{"compound": "Ni3Pd", "space_group": "Pmmn", "system": "(100) surface plane, 4.1-Å-thick slab", "method": "MEAM (force field)", "E_surf [J/m2]": 1.48}
{"compound": "LaIn3", "space_group": "Pm-3m", "method": "PBEsol+D3(BJ)", "electronic density of states near the Fermi level (within about 0.2 eV) [states/eV per atom]": 0.566, "mean magnitude of the group velocity on the Fermi surface [10⁵ m/s]": 4.616}